First-principles data

With SOGGA, we obtain for neutral V_Rh (site 2 of 2) in NbMnRh6 (P4/mmm) (32 atoms per supercell, pure elements as reference) (remark: doubtful: it includes the strain energy of another functional's geometry) a formation energy of 3.0 eV. Calculations on a neutral O<sub>i</sub> center in tetragonal Hf<sub>7</sub>TiC<sub>8</sub> (P4/mmm, No. 123) (32-atom cell, from the pure elements) with hybrid DFT (HSE06) (remark: doubtful: it includes the strain energy of another functional's geometry) yield a formation energy of 0.7 eV. With DFT (r2SCAN), we obtain for a neutral V<sub>Pt</sub> center (site 1 of 4) in tetragonal TaPt<sub>9</sub>Ga<sub>2</sub> (P4/mmm, No. 123) (24-atom cell, from the pure elements) a formation energy of 1.8 eV. With r2SCAN+D3(BJ)-ATM, we obtain for a neutral C interstitial in La4Pt (I4/m) (25-atom cell, from the pure elements) a formation energy of -0.3 eV. Calculations on a neutral N<sub>i</sub> center in cubic CaRh<sub>2</sub> (Fd-3m, No. 227) (24-atom cell, Ca-rich) with DFT (r2SCAN) (remark: doubtful) yield a formation energy of 0.0 eV. Calculations on a neutral Ag vacancy in Ag2Cu3 (P42/m) (30-atom cell, Ag-rich) with MS-B86bl (remark: doubtful: it includes the strain energy of another functional's geometry) yield a formation energy of 1.0 eV. Calculations on a neutral La-on-Pt antisite in La3Pt2Si4 (C2/m) (27-atom cell, from the pure elements) with PET-MAD-S 1.6 (machine-learned potential) yield a formation energy of 4.0 eV. Calculations on a neutral Ru<sub>i</sub> center in tetragonal LaRuIn<sub>5</sub> (P4/mmm, No. 123) (28-atom cell, from the pure elements) with optB88-vdW (remark: doubtful: it includes the strain energy of another functional's geometry) yield a formation energy of 1.2 eV. With DFT (LDA), we obtain for a neutral V<sub>K</sub> center (3-fold site) in cubic KBiO<sub>3</sub> (Pn-3, No. 201) (60-atom cell, from the pure elements) (remark: doubtful: it includes the strain energy of another functional's geometry) a formation energy of 4.8 eV. With DFT (PBEsol), we obtain for a neutral V<sub>Hf</sub> center in tetragonal Hf<sub>2</sub>NbAg (P4/mmm, No. 123) (32-atom cell, from the pure elements) a formation energy of 2.8 eV. With rMS-RPBEl, we obtain for a neutral V<sub>Ga</sub> center (site 5 of 8) in triclinic Ga<sub>8</sub>Te<sub>2</sub>Se<sub>3</sub>S<sub>3</sub> (P1, No. 1) (32-atom cell, from the pure elements) (remark: doubtful: it includes the strain energy of another functional's geometry) a formation energy of 1.9 eV. Calculations on a neutral Nb<sub>Hf</sub> center in orthorhombic Hf<sub>2</sub>NbAl (Cmcm, No. 63) (32-atom cell, from the pure elements) with DFT (PBEsol) yield a formation energy of 0.1 eV. Calculations on a neutral Li<sub>i</sub> center in monoclinic Mg<sub>2</sub>Cd<sub>3</sub>Se<sub>2</sub>Te<sub>3</sub> (Cm, No. 8) (30-atom cell, from the pure elements) with hybrid DFT (HSE06) (remark: doubtful: it includes the strain energy of another functional's geometry) yield a formation energy of 0.7 eV. With optB88-vdW, we obtain for a neutral Ge<sub>i</sub> center in monoclinic Ge<sub>2</sub>Si<sub>9</sub>C (Cm, No. 8) (36-atom cell, from the pure elements) (remark: doubtful: it includes the strain energy of another functional's geometry) a formation energy of 4.4 eV. With DFT (r2SCAN), we obtain for a neutral H<sub>i</sub> center in trigonal V<sub>3</sub>MnGa<sub>2</sub>C<sub>2</sub> (P3m1, No. 156) (32-atom cell, from the pure elements) a formation energy of 0.6 eV. Calculations on a neutral Ag<sub>Sr</sub> center (4-fold site) in rhombohedral Sr<sub>3</sub>Ag<sub>2</sub> (R-3, No. 148) (30-atom cell, Ag-rich) with hybrid DFT (HSE06) (remark: doubtful: it includes the strain energy of another functional's geometry) yield a formation energy of 0.5 eV.